compound  symmetry  functional  volume [Å^3/atom]
Ca2Au3InAl4  P-4m2  PET-OMat-S (machine-learned potential)  21.2
La3YRu4Pb4Si4  Cm  HSEsol  21.3
NiHfY  P4/nmm, #129  MACE-MPA-0 (machine-learned potential)  21.8
Ca2BiPO6  Cmc21  OFR2  13.9
HfPt7  Fmmm  PET-MAD-S 1.6 (machine-learned potential)  15.7
ZnCd$_{2}$S$_{3}$  P6$_{3}$mc, #186  PET-MAD-S 1.6 (machine-learned potential)  23.4
ordered Hf$_{3}$Nb$_{3}$Sn$_{1.5}$Si$_{0.5}$  R-3, #148  r²SCAN  19.6
WVO4  I41md  GGA-PBEsol  10.3
Pd$_{2}$ZrSr  P4/mmm, #123  r²SCAN  22.1
BaSrRu2Ir2O12  C2  GGA-PBEsol  14.2
GaZn$_{2}$Ag  P4/mmm, #123  r²SCAN+D4+SOC  15.5
ordered BeIn$_{2}$Si$_{0.5}$Ge$_{0.5}$N$_{4}$  Amm2, #38  HSE  11.9